Calculated properties

Calculations on V_O with NH added, near the amorphous HfO2/amorphous In2O3 interface (1.0 Å into the amorphous HfO2 from interface 1) with TASK (remark: one site in one model; shallow levels aren't counted; the passivant doesn't stay bonded at the defect; the defect moves or rebonds away from this site; a nearby site is lower; a lower state of another sort isn't counted; includes a wider rearrangement of the stack; a more oxidized form may be more stable; its depth differs with its charge) yield a stable charge with the Fermi level at the VBM of amorphous In2O3 of 6 e.